Q: What does r2SCAN+U give for SrFeVO₅ in C2/c, #15?
A: The net spin moment is 0.00 μ_B/atom.

Q: What does r2SCAN+rVV10 give for SrGa₅Sb₃ in P4̄3m, #215?
A: The density is 5.21 g/cm3, the decomposition energy (negative if stable) is 181 meV atom⁻¹, the E_coh per atom is 3.04 eV/atom and the DOS(E_F) is 0.00 per eV per atom.